According to RPBE//rev-vdW-DF2, the reaction CH3CNC(CH)CH2* → CH2C(CH)N* + CH3C* on Al/Cu-terminated θ-CuAl2(101) (remark: not checked against measurements) has a reaction energy (each species adsorbed separately) of -0.37 eV.

At the PBE0-D3(BJ) on r2SCAN+rVV10 geometries level, the reaction Ti-O + H2S → Ti-SH + H-O of one molecule with one Ti-O bond in a-TiO2 (site-averaged over 3 representative bonds) (remark: the same calculation in r2SCAN+rVV10 missed its lab check on reaction energies; a learned potential made the glass; the search is unsure in glasses with a metal; many such bonds gave no path; at some sites the attacked bond doesn't fully break; at some sites it includes a lasting rearrangement of the glass) shows a reaction energy (from the free gas and the empty glass, negative if favourable) of 1.74 eV.

At the rev-vdW-DF2//r2SCAN+rVV10 level, the reaction AlMe2* → AlMe* + Me* (further dissociation; following AlMe3 → AlMe2* + Me*; the grafted Al is bonded to two Ge of the surface) on bare Ge(100), with buckled dimers (p(2×2)) (1.28 nm² cell) (remark: not checked against measurements) shows a reaction energy of -0.11 eV and a reaction energy (to the product, at the best site found) of -0.38 eV.

At the optB88-vdW//rev-vdW-DF2 level, H transfer from adsorbed cyclo[CH2CH2CH2CHCHCH] to the Rh(100) surface to form adsorbed chd (chd: 1,3-cyclohexadiene) (remark: not checked against measurements) shows a reaction energy (each species adsorbed separately) of -0.31 eV.